Simulation summary

transition-state theory with Eckart tunneling on PBE0-D3(BJ)//ωB97X-D3(BJ) run on gas-phase abstraction pathway from SiH(CH3)3 + CH3 to Si(CH3)3 + CH4 finished: log10(k∞/cm³ molecule⁻¹ s⁻¹) at 100 °C = -15.2, log10(k∞/cm³ molecule⁻¹ s⁻¹) at 200 °C = -14.7, log10(k∞/cm³ molecule⁻¹ s⁻¹) at 300 °C = -14.3, log10(k∞/cm³ molecule⁻¹ s⁻¹) at 400 °C = -14.0
transition-state theory with Eckart tunneling on r2SCAN-D4//ωB97X-D3(BJ) run on homogeneous gas-phase protolytic reaction between Ta(CH3)3Cl2 and HBr producing Ta(CH3)2BrCl2 and CH4 (remark: the same calculation in ωB97M-V missed its lab check on rates) finished: log10(k∞/cm³ molecule⁻¹ s⁻¹) at 100 °C = -16.3, log10(k∞/cm³ molecule⁻¹ s⁻¹) at 200 °C = -15.7, log10(k∞/cm³ molecule⁻¹ s⁻¹) at 300 °C = -15.3, log10(k∞/cm³ molecule⁻¹ s⁻¹) at 400 °C = -14.9
transition-state theory with Eckart tunneling on ωB97M-V//ωB97X-D3(BJ) run on the gas-phase protolysis WO(OH)3F + H2O → WO(OH)4 + HF (remark: this method missed its lab check on rates) finished: log10(k∞/cm³ molecule⁻¹ s⁻¹) at 100 °C = -16.4, log10(k∞/cm³ molecule⁻¹ s⁻¹) at 200 °C = -15.8, log10(k∞/cm³ molecule⁻¹ s⁻¹) at 300 °C = -15.4, log10(k∞/cm³ molecule⁻¹ s⁻¹) at 400 °C = -15.1
transition-state theory with Eckart tunneling on PBE0-D3(BJ)//ωB97X-D3(BJ) run on the gas-phase oxidative addition Rh(Me-amd)(CO)2 + CH4 → RhH(Me-amd)(CH3)(CO)2, Me-amd: N,N'-dimethylacetamidinate (remark: the same calculation in ωB97M-V missed its lab check on rates; may be far slower at low pressure) finished: log10(k∞/cm³ molecule⁻¹ s⁻¹) at 100 °C = -35.2, log10(k∞/cm³ molecule⁻¹ s⁻¹) at 200 °C = -30.4, log10(k∞/cm³ molecule⁻¹ s⁻¹) at 300 °C = -27.3, log10(k∞/cm³ molecule⁻¹ s⁻¹) at 400 °C = -25.0
transition-state theory with Eckart tunneling on CCSD(T)//ωB97X-D3(BJ) run on gas-phase abstraction pathway from AlH(CH3)2 + CF3 to AlH(CH2)(CH3) + CHF3 (remark: this method's rates of abstraction were about tenfold off measurements) finished: log10(k∞/cm³ molecule⁻¹ s⁻¹) at 100 °C = -18.5, log10(k∞/cm³ molecule⁻¹ s⁻¹) at 200 °C = -17.7, log10(k∞/cm³ molecule⁻¹ s⁻¹) at 300 °C = -17.1, log10(k∞/cm³ molecule⁻¹ s⁻¹) at 400 °C = -16.6
transition-state theory with Eckart tunneling on ωB97M-V//ωB97X-D3(BJ) run on gas-phase GeH4 activation by Pt(CH3)2(CO)2 through oxidative addition to yield PtH(GeH3)(CH3)2(CO)2 (remark: this method missed its lab check on rates; may be far slower at low pressure) finished: log10(k∞/cm³ molecule⁻¹ s⁻¹) at 100 °C = -25.9, log10(k∞/cm³ molecule⁻¹ s⁻¹) at 200 °C = -23.3, log10(k∞/cm³ molecule⁻¹ s⁻¹) at 300 °C = -21.6, log10(k∞/cm³ molecule⁻¹ s⁻¹) at 400 °C = -20.4
transition-state theory with Eckart tunneling on ωB97M-V//ωB97X-D3(BJ) run on homogeneous gas-phase protolytic reaction between TaCl5 and CH3SH producing Ta(CH3S)Cl4 and HCl (remark: this method missed its lab check on rates) finished: log10(k∞/cm³ molecule⁻¹ s⁻¹) at 100 °C = -18.1, log10(k∞/cm³ molecule⁻¹ s⁻¹) at 200 °C = -17.3, log10(k∞/cm³ molecule⁻¹ s⁻¹) at 300 °C = -16.7, log10(k∞/cm³ molecule⁻¹ s⁻¹) at 400 °C = -16.2
transition-state theory with Eckart tunneling on r2SCAN-D4//ωB97X-D3(BJ) run on gas-phase abstraction Mo(PhEt)2 + CH3 → Mo(cyclo[C(CHCH3)CHCHCHCHCH])(PhEt) + CH4, PhEt: ethylbenzene (remark: not checked against measurements) finished: log10(k∞/cm³ molecule⁻¹ s⁻¹) at 100 °C = -16.2, log10(k∞/cm³ molecule⁻¹ s⁻¹) at 200 °C = -15.6, log10(k∞/cm³ molecule⁻¹ s⁻¹) at 300 °C = -15.1, log10(k∞/cm³ molecule⁻¹ s⁻¹) at 400 °C = -14.7